Computed values

Within r2SCAN+rVV10, the reaction HCl(g) → HCl(surface, split or whole) on H-terminated Ge(111) (one H per top Ge atom) with 1.6 HCl per nm² adsorbed (in-plane supercell area: 1.25 nm2) (remark: this method missed its lab check on metals; a rebuilt layer, which a real surface needn't reach) is found to have a mean reaction energy (from zero up to this coverage) of -0.12 eV and a mean reaction energy (from 0.8 per nm² up to this coverage) of -0.26 eV.
Within HSE06//r2SCAN+rVV10, the reaction 1/2 F2(g) → F(surface) on bare 2×2-reconstructed Si(111) containing adatoms and rest atoms, following fluorine adsorption to 3.9 × 10¹⁴ cm⁻² (in-plane supercell area: 1.53 nm2) (remark: r2SCAN+rVV10 missed its lab check on metals) is found to have a mean reaction energy (from zero up to this coverage) of -4.82 eV and a mean reaction energy (from 2.6 per nm² up to this coverage) of -4.64 eV.